{"compound": "ZrPt6Cu", "space_group": "P4/mmm, no. 123", "system": "neutral zirconium-site vacancy (V_Zr), supercell size: 32 atoms, reference: pure elements", "method": "PET-MAD-S 1.6 (machine-learned potential)", "formation energy [eV]": 5.69}
{"compound": "MgLaSc2Pd4", "space_group": "R-3m, no. 166", "system": "tantalum at the scandium position (Ta_Sc), sublattice concentration 1/8", "method": "PBEsol", "ΔE_sub [eV]": 1.83}